Calculated properties

Task: estimate the PBEsol result for FeRhAl2 (P4/mmm).
Answer: magnetic moment 0.10 μ_B/atom